crystal & case & theory & remark & result \\
\hline
extra H atom at an interstitial site near the amorphous Al$_{2}$O$_{3}$/amorphous InGa$_{3}$Zn$_{2}$O$_{8}$ interface & 0.6 Å from interface 1 in a-Al$_{2}$O$_{3}$, bonded to 1 O for q = +1 and to 2 O for q = -1 & HSE & one site in one model; a metastable level; the H stays a proton, with its electrons on the stack's own atoms; this method missed its lab check & thermodynamic charge-state transition energy (0/-1) measured from the valence band top of amorphous InGa$_{3}$Zn$_{2}$O$_{8}$ 2.01 eV; E$_{C}$ − E$_{t}$ (0/-1, a-InGa$_{3}$Zn$_{2}$O$_{8}$) 0.85 eV; thermodynamic charge-state transition energy (0/-1) measured from the valence band top of amorphous Al$_{2}$O$_{3}$ 1.74 eV; E$_{C}$ − E$_{t}$ (0/-1, a-Al$_{2}$O$_{3}$) 3.70 eV \\
vacant O site near the boundary between non-crystalline HfO$_{2}$ and non-crystalline InGa$_{3}$Zn$_{2}$O$_{8}$ & a-InGa$_{3}$Zn$_{2}$O$_{8}$ side, 0.7 Å from interface 2, local coordination 1 Ga + 1 Hf + 1 Zn & HSE & one site in one model; a metastable level; the glass itself may hold the carrier; this method missed its lab check & thermodynamic charge-state transition energy (+1/0) measured from the valence band top of amorphous InGa$_{3}$Zn$_{2}$O$_{8}$ 2.61 eV; E$_{C}$ − E$_{t}$ (+1/0, a-InGa$_{3}$Zn$_{2}$O$_{8}$) 0.26 eV; thermodynamic charge-state transition energy (+1/0) measured from the valence band top of amorphous HfO$_{2}$ 2.52 eV; E$_{C}$ − E$_{t}$ (+1/0, a-HfO$_{2}$) 3.03 eV \\